DFT results

## a shorted capacitor of tetragonal (P4mm) BaTiO3 (001) between VN(001) electrodes, 17 cation planes thick, ending in TiO2, rock-salt VN strained to fit the film, abrupt single-domain model, planes counted from the interface that the polarization points away from
r2SCAN+rVV10 results
remark: not checked against measurements
plane-resolved DOS at E = EF in cation plane no. 1: 0.40 per eV per cation
plane-resolved DOS at E = EF in cation plane no. 2: 0.0050 per eV per cation
plane-resolved DOS at E = EF in cation plane no. 3: 0.14 per eV per cation
plane-resolved DOS at E = EF in cation plane no. 4: 0.0016 per eV per cation
plane-resolved DOS at E = EF in cation plane no. 5: 0.10 per eV per cation
plane-resolved DOS at E = EF in cation plane no. 6: 0.0013 per eV per cation

## LaNiO3(001)/wz-AlN(0001)/LaNiO3(001) heterostructure in short circuit with NiO2 electrode termination at both interfaces, 8 cation planes thick, cubic perovskite LaNiO3 strained to fit the film, single domain, planes counted from the interface that the polarization points away from
r2SCAN+rVV10 results
remark: not checked against measurements; an electrode reconstructed; an interface reacted
plane-resolved DOS at E = EF in cation plane no. 1: 0.0037 per eV per cation
plane-resolved DOS at E = EF in cation plane no. 2: 0.00061 per eV per cation
plane-resolved DOS at E = EF in cation plane no. 3: 5.9e-05 per eV per cation
plane-resolved DOS at E = EF in cation plane no. 4: 9.9e-06 per eV per cation
plane-resolved DOS at E = EF in cation plane no. 5: 1.5e-05 per eV per cation
plane-resolved DOS at E = EF in cation plane no. 6: 0.00016 per eV per cation